VAlY₃S₇ (space group P6₃) / DFT-r2SCAN / average phonon frequency of the Y atoms 135 cm⁻¹ / average phonon frequency of the Al atoms 343 cm⁻¹ / average phonon frequency of the V atoms 213 cm⁻¹ / average phonon frequency of the S atoms 247 cm⁻¹